Simulation summary

Calculations on the point defect Y(Cd) in cubic ordered Mg₀.₇₅Cd₀.₂₅Te (P-43m) (an ordered alloy) with r2SCAN+rVV10 with HSE06 band edges (remark: a further charge may be stable; this method missed its lab check) yield a q_max (stable charge states) of 1 e and a lowest stable charge state q of 0.00 e.

With ωB97M-V/SMD//B3LYP-D4, we obtain for the cleavage of the Zr–O bond of the zirconium silicate cluster model Zr(OSiH₃)₂(OH)-OSiH₃ by HF₂⁻ in water (3 further explicit waters, etchant at 1 mol/L, a path on which the metal first binds the new group) (remark: this method missed its lab check; includes the metal's uptake of water; the metal may hold too few waters; forms with a further bridge, which can be much lower, were left out) a Gibbs free energy of the reactant complex relative to the separated reactants at 25 °C of -35.8 kJ/mol, a Gibbs free energy change from the isolated reactants to the first transition state, where the zirconium–fluorine bond forms and the zirconium–oxygen bond breaks, at 25 °C of 11.2 kJ/mol, a ΔG(INT1) at 25 °C relative to separated reactants (scissile bond intact, incoming non-water ligand coordinated to the metal) of -74.6 kJ/mol, a G(TS2) − G(separated reactants), Zr–F forming, Zr–O breaking, 25 °C of -33.9 kJ/mol, a G(INT2) − G(separated reactants) at 25 °C (bond intact, new non-aqua ligand on the metal) of -101.5 kJ/mol and a Gibbs free energy change at 25 °C from the isolated reactants to the third transition state (transfer of hydrogen) of -63.2 kJ/mol.

Calculations on a Mn(Ga)-V(Ga) pair in GaN (charge -3, spin 2, about Cs symmetry, nucleus: Ga with 4 N at 1.85 to 1.99 Å, 3.11 Å from the atom with the most spin, mean of 2 alike) with HSE (remark: may be spin-contaminated; the isotropic part lacks core polarization) yield a Fermi contact term for ⁶⁹Ga of 11.1 MHz and an axial hyperfine coupling constant b of ⁶⁹Ga (with A∥ = a + 2b) of 0.79 MHz.

With r2SCAN+rVV10, we obtain for a free-standing (111) film of 6 cation layers cut from monoclinic (P21/c) Hf0.5Zr0.5O2 (Hf and Zr in alternate planes, bare, doped with 2 Gd for Hf and 1 O vacancy per 49 Å² cell, dopants in the outermost cation layer) (remark: not checked against measurements) an average effective coordination number of Gd of 5.6, an average bond length around gadolinium of 2.312 Å, an average Bader charge on the gadolinium atoms of 2.13 e, a shortest Gd–Gd distance of 3.68 Å, a shortest Gd–vacancy distance d(Gd–V_O) of 1.90 Å and an avg. bond-vector change (far from dopants) of 0.01 Å.

Calculations on the reaction Ir(cod)(Cp)* + O* → Ir(cod)* + cyclo[CH(O)CHCHCHCH]* on Ir(100) (cod: 1,5-cyclooctadiene) with harmonic transition-state theory on rev-vdW-DF2 (remark: this method missed its lab check on barriers; the path may rise further; the barrier may be too low, as DFT didn't follow the whole path; only an estimate, as no saddle converged) yield a log10 of the forward rate coefficient in s⁻¹ per surface site at 200 °C, for unit coverages of the reactants of 10.9, a log10 of the forward rate coefficient in s⁻¹ per surface site at 300 °C, for unit coverages of the reactants of 11.1, a log10 of the forward rate coefficient in s⁻¹ per surface site at 400 °C, for unit coverages of the reactants of 11.3 and a common logarithm of the rate constant of the back reaction in s⁻¹ per site, at 300 °C and unit coverages of -15.0.

Calculations on the transition-state structure for O diffusing into Ti₅Si₃(0001) (Si/Ti termination) (2.1 O atoms/nm², between its most stable site on the surface and that up to 2.15 Å deep) with rev-vdW-DF2 yield a height h of O above the top atoms of the bare surface of -0.11 Å, a nearest O–Ti separation of 1.86 Å and a Bader charge on O of -1.26 e.

Calculations on a vanadium atom occupying an aluminum lattice site in monoclinic YAl₃N₄ (Cm) (an ordered alloy, on the 2a site with 4 N neighbours at a mean 1.95 Å) with DD-RSH-CAM (remark: this method missed its lab check on levels) yield a ZPL energy for electron capture by the +1 charge state of 2.38 eV, a Franck–Condon relaxation energy on electron trapping by the +1 charge state of 0.91 eV, a mean energy of the phonons coupled to electron capture by a center of charge +1 of 89 meV, a lower-bound estimate of the Huang–Rhys parameter S for electron trapping in charge state +1 of 10.2, a classical electron capture barrier ΔE_b (initial charge +1) of 0.59 eV and an emission peak energy for radiative electron capture in charge state +1 of 1.47 eV.

Calculations on a Si(La)-V(O) pair in hexagonal La₂O₃ (P-3m1) (charge 0, spin 1/2, on the O site with 4 La at a mean 2.39 Å, about Cs symmetry, nucleus: O with 1 Si at 1.71 Å and 3 La at 2.57 to 2.68 Å, 4.36 Å from the atom with the most spin, mean of 2 alike) with HSE (remark: this charge is never the stable one) yield a ¹⁷O Fermi contact term of -4.67 MHz, a uniaxial hyperfine constant b of the oxygen-17 nucleus (A∥ = a + 2b) of -0.47 MHz, a ¹⁷O nuclear quadrupole coupling e²Qq/h of -2.97 MHz, a η of 0.16, a spin density integrated over the atom's Voronoi cell of 0.004 electrons and a site-projected net spin of p character (PAW sphere) of 0.002 electrons.

Calculations on a Ga atom (bonded to 4 O; 2.49 Å from the defect) at an O vacancy (charge +2; the missing O was bonded to 1 In, 1 Ga and 2 Zn; nearest metals Zn at 2.2 Å, Zn at 2.4 Å, Ga at 2.5 Å, In at 2.6 Å and Ga at 3.5 Å) in amorphous InGaZnO₄ with r²SCAN (remark: such values missed their lab check; a learned potential made the glass; the sign means little, as η is near 1) yield a gallium-71 quadrupolar coupling C_Q of -16.8 MHz and a quadrupole asymmetry parameter η of 0.97.

Calculations on a surface Si atom (bonded to 3 Si, and to N of the adsorbate; 1.7 Å below the adsorbate-free surface's top heavy atom) beside reacted Al(NMe2)3 (turned into C6H18AlClN3 (with Cl from the slab, on Si)) on Cl-covered Si(100)-p(2×1) with all dimers doubly occupied (one Cl per dimer Si) (coverage 0.85 per nm²) with r2SCAN ΔSCF on r2SCAN+rVV10 geometries (remark: its lab check passed, but had no case like this; other products may be lower) yield a Si 2p3/2 CLS in the initial-state approximation, relative to the substrate peak of 0.70 eV.

With transition-state theory on r2SCAN+rVV10, we obtain for the reaction O-Zr(C5H5)(NMe2)2* + H2 → O-ZrH(C5H5)(NMe2)* + HNMe2 (co-reactant's ligand exchange; following O-H* + ZrCp(NMe2)3 → O-Zr(C5H5)(NMe2)2* + HNMe2; the grafted Zr is bonded to one O of the surface) on α-cristobalite SiO₂(101) with a single-silanol density of 4.9 nm⁻² (1.63 nm² cell) (remark: this method missed its lab check on barriers) a common logarithm of the reaction rate in s⁻¹ per open site under 1 Torr of reactant gas at 100 °C of -8.4, a common logarithm of the reaction rate in s⁻¹ per open site under 1 Torr of reactant gas at 200 °C of -5.6, a common logarithm of the reaction rate in s⁻¹ per open site under 1 Torr of reactant gas at 300 °C of -3.9 and a common logarithm of the reaction rate in s⁻¹ per open site under 1 Torr of reactant gas at 400 °C of -2.6.

Calculations on dissolved Sc in Pd2Si (P-62m) (rich limits set by the pure elements or spontaneous vacancies, ignoring other compounds) with r²SCAN (remark: this method missed its lab check) yield an equilibrium activation energy Q for diffusion via Pd vacancies in the Pd-rich limit, measured from its lowest-energy site of 4.26 eV and a Q (V_Pd mechanism, equilibrium, Si-rich, from the most stable site) of 1.63 eV.

With r²SCAN, we obtain for Bi segregated at the Σ5 (210)[001] symmetric tilt grain boundary in bcc Mo (substituting for Mo on the boundary plane, one solute atom per 0.89 nm²) (remark: this method missed its lab check) an impurity segregation energy with respect to the substitutional position in bulk Mo (negative = attractive) of -0.89 eV.

With PBE0-D3(BJ)//ωB97X-D3(BJ), we obtain for the reactant complex of the gas-phase protolysis Ti(NH2)CpCl2 + NH3 → Ti(NH2)2CpCl + HCl (singlet) (remark: not checked against measurements) an enthalpy at 298 K with respect to the infinitely separated reactants of -20.4 kJ/mol.

Calculations on an unsupported (101) thin film of I41/amd anatase TiO₂ with a thickness of 6 metal-atom layers (2×1 cell, bare, doped with 1 Al for Ti and 1 interstitial H per 39 Å² cell, dopants in the second cation layer) with r2SCAN+rVV10 (remark: not checked against measurements) yield an average change in bond vectors upon doping, cation layer 1 counted from the surface near the dopants of 0.08 Å, an average change in bond vectors upon doping, cation layer 2 counted from the surface near the dopants of 0.11 Å, an average change in bond vectors upon doping, cation layer 3 counted from the surface near the dopants of 0.06 Å, an average change in bond vectors upon doping, cation layer 4 counted from the surface near the dopants of 0.03 Å, an average change in bond vectors upon doping, cation layer 5 counted from the surface near the dopants of 0.01 Å and an average change in bond vectors upon doping, cation layer 6 counted from the surface near the dopants of 0.01 Å.

Calculations on an O atom (neighbours Zn at 1.87 Å (which has 4 O), Ga at 1.95 Å (5 O), Zn at 2.07 Å (4 O), In at 2.28 Å (5 O); 2.17 Å from the defect) at an O vacancy (charge +2; the missing O was bonded to 1 In, 1 Ga and 2 Zn; nearest metals Zn at 1.9 Å, Ga at 2.0 Å, In at 2.0 Å, Zn at 2.7 Å and Zn at 3.7 Å) in amorphous In-Ga-Zn-O (In:Ga:Zn = 2:1:1) with LAK with a full core hole on r2SCAN geometries (remark: such values missed their lab check; a learned potential made the glass; includes a lasting rearrangement of the glass) yield an O K-edge XAS onset shift vs. the same atom in the defect-free structure of -0.96 eV and an O K-edge absorption centroid shift relative to the same atom without the defect of -0.23 eV.

Calculations on a Ca(Al)-Hᵢ pair in alpha-Al₂O₃ (R-3c) (charge +1, spin 1/2, about C1 symmetry, nucleus: H with 1 O at 0.99 Å and 1 Ca at 2.15 Å, part of the defect, 6.02 Å from the atom with the most spin) with PBEsol on HSE06 geometries yield a ¹H isotropic hyperfine coupling constant of 0.04 MHz, an electron–nuclear dipolar coupling A_dip of ¹H (A∥ = A_iso + 2A_dip) of 0.67 MHz and a spin density integrated over the atom's Voronoi cell of 0.000 electrons.

Calculations on an O atom (bonded to 3 In and 1 Zn; to 2 In and 1 Zn without the defect; 3.74 Å from the defect) at interstitial H (charge +1; as a hydroxyl; nearest metals Zn at 2.3 Å, Zn at 2.5 Å, In at 2.6 Å, In at 2.8 Å and In at 2.8 Å) in amorphous In-Ga-Zn-O (In:Ga:Zn = 3:1:1) with r²SCAN (remark: not checked against measurements; a learned potential made the glass; includes a lasting rearrangement of the glass; without the cell's charged background, about 0.2 eV higher per unit of positive charge; with the core hole its sign may differ) yield an initial-state ΔBE(O 1s) vs. the O mean in the defect-free film of -0.03 eV and an initial-state ΔBE(O 1s) vs. the same atom without the defect of -0.04 eV.

Calculations on S on N's site next to Sc on Al's site in wurtzite AlN (P63mc) (charge 0, spin 1/2, about Cs symmetry, nucleus: Al with 3 N at 1.85 to 1.87 Å and 1 S at 2.19 Å, 3.71 Å from the atom with the most spin, mean of 2 alike) with PBEsol on HSE06 geometries yield a quadrupole coupling constant C_Q(²⁷Al) of 10.1 MHz and a spin density integrated over the atom's Voronoi cell of 0.011 electrons.

Calculations on the reaction Mo(PF3)6* → Mo(PF3)5* + PF3* on Si-terminated tetragonal MoSi2(112) precovered with 3.6 I per nm² (1.65 nm² cell) with harmonic transition-state theory on optB88-vdW//rev-vdW-DF2 (remark: the same calculation in rev-vdW-DF2 missed its lab check on clean surfaces' barriers; the surface itself rearranges; only an estimate, as no saddle converged; may be too fast, as any rise to the separated fragments isn't counted) yield a log10(k_1/s⁻¹), forward step, T = 200 °C of -19.2, a log10(k_1/s⁻¹), forward step, T = 300 °C of -14.1, a log10(k_1/s⁻¹), forward step, T = 400 °C of -10.4 and a log10 of the probability of reaction per impinging gas molecule at 300 °C, provided the layer does not block it of -24.0.

With GGA-PBEsol, we obtain for grain-boundary diffusion of interstitial F along the Σ5 (310)[001] STGB of CsCl-type RuAl (remark: not checked against measurements) a migration barrier E_m, [001] direction of 0.14 eV, a migration barrier E_m, [1-30] direction of 2.52 eV, a minimum migration barrier over directions, relative to the bulk value of 0.02 eV and a migration barrier in the easiest direction minus the bulk's, plus the segregation energy of -2.69 eV.

With HSE06 on r2SCAN geometries, we obtain for a Zn atom (bonded to 4 O; 2.62 Å from the defect) at interstitial H (charge -1; as a hydroxyl; nearest metals Zn at 2.5 Å, Zn at 2.6 Å, Zn at 2.6 Å, In at 2.7 Å and In at 2.7 Å) in amorphous indium zinc oxide with an atomic In:Zn ratio of 1:2 (remark: such values missed their lab check; a learned potential made the glass; it may ionize in a larger cell; metals trap two of the electrons, and in HSE06 such forms are almost never as stable as charge +1; includes a lasting rearrangement of the glass) a ⁶⁷Zn quadrupole coupling C_Q (eQV_zz/h) of 19.1 MHz.

Calculations on Ge on Si's site next to Ge on Si's site in β-Si3N4 (P63/m) (charge -2, atom: Ge with 3 N at 1.95 to 2.00 Å, part of the defect) with PBEsol ΔSCF on r2SCAN geometries (remark: such values missed their lab check) yield a Ge 2p core-level binding energy shift relative to substitutional Ge on the Si site in charge state 0 of -2.68 eV.

Calculations on cleavage through a sheet of P on N sites in the (100) plane of TiN (Fm-3m) (2.79 P per nm² or 1 per 4 primitive cells of the plane, neutral cell, cut between atomic planes 2.12 Å apart, with Ti and N outermost on both sides) with r²SCAN yield an energy per unit area to pull the two half-crystals rigidly apart by 2.2 Å of 2.791 J/m2 and a rigid separation energy in the large-separation limit of 3.073 J/m2.